formula & symmetry & case & theory & remark & result \\
\hline
LaIrGe3 & I4mm, no. 107 & - & hybrid DFT (HSE06) & - & density of states N(E) averaged over approximately EF ± 0.2 eV 0.234 states/eV per atom \\
Pt2Cu5Ni & I4/mmm, no. 139 & biaxially strained by -1% in the (100) plane & hybrid DFT (HSE06) & doubtful: the average over energy may be far from the value at the Fermi level itself, and can even change the other way & density of states N(E) averaged over approximately EF ± 0.2 eV 0.356 states/eV per atom \\
Ba2MgF6 & I4/mmm, no. 139 & biaxially strained by +0.75% in the (001) plane & DFT (PBEsol) & - & cell volume per atom 14.7 Å³/atom \\
CsLiO2Cl & Cm, no. 8 & - & SOGGA & - & formation energy -1.19 eV/atom \\
V6WSi & Pm-3 & - & HSE12 & - & density of states N(E) averaged over approximately EF ± 0.2 eV 0.399 states/eV per atom \\
MgBeSi2As4 & I-4, no. 82 & - & BEEF-vdW & - & cell volume per atom 21.8 Å³/atom \\
CaWO4 & I41/a & - & DD-r²SCANH & - & calculated minimum direct band gap 7.028 eV \\
RhAsS & Pca21 & - & DFT (r2SCAN) & without LO-TO splitting & highest phonon wavenumber at q = 0 (without LO–TO splitting) 386 1/cm \\
Rb2VF4 & I4/mmm, no. 139 & biaxially strained by -1% in the (001) plane & PBEsol+SOC & - & largest atomic spin magnetic moment 2.619 μB; maximum absolute local orbital moment 0.040 μB \\
In3Al2AsSb4 & R3m & -1.5% biaxial strain in the (0001) plane & BEEF-vdW & - & ΔE vs. the undeformed cell 4.320 meV per atom; average in-plane stress (tensile positive) -1.423 GPa \\
Ba2SrNa & Cmmm, no. 65 & - & DFT (LDA) & - & density of states N(E) averaged over approximately EF ± 0.2 eV 1.437 states/eV per atom; avg. Fermi velocity vF 2.110 10⁵ m/s \\
PbZn3Se3Te & R3m & - & DFT (r2SCAN) & doubtful: the gap is so narrow that the bands may be inverted & electron effective mass m* 0.61 mₑ \\
TiSn2S3Se3 & P3m1, no. 156 & - & vdW-DF3-opt1 & - & calculated minimum direct band gap 0.317 eV \\
MoIr & Cmmm, no. 65 & - & DFT (PBEsol) & - & density 16.28 g/cm^3; average nearest-neighbor distance 2.632 Å; lattice constant a 6.450 Å; b-axis length 6.609 Å; c-axis length 2.759 Å; ⟨d⟩ from the Mo site to its 11 NNs 2.724 Å \\
MgGdCu2 & Fm-3m & - & hybrid DFT (HSE06) & - & lowest zone-centre optic mode frequency (negative when imaginary) 83.34 1/cm \\
NbWRu6Si4 & I4/mmm, no. 139 & under uniaxial strain of +1% in the [001] direction & DFT (PBEsol) & - & cell volume per atom 13.2 Å³/atom \\